Computed values

We ran HSE06 on Tl₂LiMnH₆ in P-3m1 (at a pressure of 2 GPa) and found that its net magnetic moment is 0.20 μB per atom. We ran PBEsol on MnRu₂PtNi₄ in P4/mmm and found that its elastic constant C13 is 200.9 GPa, its elastic constant C33 is 324.3 GPa, its elastic constant C44 is 161.4 GPa, its largest spin moment on one atom is 2.552 μB, its Poisson's ratio (Hill average) is 0.301 and its longitudinal speed of sound in a polycrystal is 5.770 km/s. When W₄PtGaS₈ in F-43m is calculated with r2SCAN-L, the calculated band gap is 0.00 eV. We ran LDA on V₂MnS₄Se₂ in P3m1 and found that its net magnetic moment is 0.21 μB per atom.